Calculated properties

PBEsol gives a neutral O interstitial in CsFeGaF6 [P312] (27-atom cell) a total spin moment m_s of the cell of 14 Bohr magnetons and a highest spin magnetic moment among all atomic sites of 3.788 Bohr magnetons.
r²SCAN gives P substituting for Se in tetragonal Ba3In2O5Se [P4/mmm, No. 123] (1 out of 4) a total spin moment m_s of the cell of 1 Bohr magnetons.
PBEsol gives Cd substituting for Y (site 1 of 2) in hexagonal YGaO3 [P63cm, No. 185] (1 out of 6) a total spin moment m_s of the cell of 1 Bohr magnetons and a highest spin magnetic moment among all atomic sites of 0.115 Bohr magnetons.
r²SCAN+rVV10 predicts that Sb substituting for Cd (site 2 of 6) in triclinic ordered Cd0.75Zn0.25S0.75Te0.25 [P1, No. 1] (1 out of 12) has a total spin moment m_s of the cell of 1 Bohr magnetons and a highest spin magnetic moment among all atomic sites of 0.313 Bohr magnetons.
HSE06+D3(BJ) predicts that As substituting for S (site 1 of 4) in trigonal WVS4 [P-3m1, No. 164] (1 out of 24) has a total spin moment m_s of the cell of 5.147 Bohr magnetons and a highest spin magnetic moment among all atomic sites of 1.148 Bohr magnetons.
r²SCAN+D3(BJ) predicts that a neutral C self-interstitial in hexagonal SnGe2C [P-6m2, No. 187] (calculated in a cell of 32 atoms) (remark: doubtful: the moment doesn't fit the electron count, so bands are partly filled on this k-mesh) has a total spin moment m_s of the cell of 0.912 Bohr magnetons and a highest spin magnetic moment among all atomic sites of 0.214 Bohr magnetons.
r²SCAN gives Fe substituting for Mn in Mn4Al13Si4 [I-4m2] (1 in 8) (remark: doubtful: the cells may be in different spin or electronic states, so their differences needn't come from the stated change) a total spin moment m_s of the cell of 4.308 Bohr magnetons and a highest spin magnetic moment among all atomic sites of 1.538 Bohr magnetons.
r²SCAN+D3(BJ)-ATM predicts that a neutral Zn-site vacancy in tetragonal ordered Mg0.4Cd0.4Zn0.2Te [I-4m2, No. 119] (calculated in a cell of 50 atoms) (remark: doubtful: the moment doesn't fit the electron count, so bands are partly filled on this k-mesh) has a total spin moment m_s of the cell of 1.514 Bohr magnetons and a highest spin magnetic moment among all atomic sites of 0.161 Bohr magnetons.
r²SCAN+D3(BJ)-ATM gives a neutral Zn-site vacancy in orthorhombic BaCaZnS3 [Cmcm, No. 63] (calculated in a cell of 36 atoms) (remark: doubtful: the moment doesn't fit the electron count, so bands are partly filled on this k-mesh) a total spin moment m_s of the cell of 1.899 Bohr magnetons and a highest spin magnetic moment among all atomic sites of 0.570 Bohr magnetons.
PBEsol gives triclinic Fe3Nb3SO11 [P1, No. 1] (distant dopant pair) (remark: not the ground state) a total spin moment m_s of the cell of 28 Bohr magnetons, a highest spin magnetic moment among all atomic sites of 3.774 Bohr magnetons and an energy change ΔE on forming the pair from isolated defects of 0.071 eV.
r²SCAN predicts that a neutral O interstitial in orthorhombic Cs2Pd2CoS4 [Fmmm, No. 69] (calculated in a cell of 36 atoms) has a total spin moment m_s of the cell of 4 Bohr magnetons and a highest spin magnetic moment among all atomic sites of 1.096 Bohr magnetons.
PBEsol gives Br substituting for O (site 3 of 5) in triclinic K2MgH4Cr2O10 [P-1, No. 2] (1 out of 20) a total spin moment m_s of the cell of 1 Bohr magnetons and a highest spin magnetic moment among all atomic sites of 0.677 Bohr magnetons.